Calculated properties

Task: estimate the r²SCAN result for AlGa3O4 [P1].
Answer: volume 15.2 Å³/atom

Task: estimate the PET-OMAD-S (machine-learned potential) result for TaRh2Al [P4/mmm].
Answer: volume 14.3 Å³/atom

Task: estimate the PET-OMAD-S (machine-learned potential) result for NbAg4 [I4/m] (-2% biaxial strain in the (001) plane).
Answer: volume 16.5 Å³/atom

Task: estimate the r²SCAN result for WPdPt [Cmcm] (+1.2% biaxial strain in the (100) plane).
Answer: volume 15.2 Å³/atom

Task: estimate the optB88-vdW result for Au4Si [I-42m] (-1.5% uniaxial strain along [110]).
Answer: volume 18.5 Å³/atom

Q: What does r²SCAN0 give for NaLi₂YP₂ [P3̄m1]?
A: The volume is 17.4 Å³/atom.

Q: What does HSE06 give for NaRbSe [P4/nmm]?
A: The volume is 34.9 Å³/atom.

Task: estimate the PBEsol result for Mg₂Ni₃Si [R3̄m].
Answer: volume 12.9 Å³/atom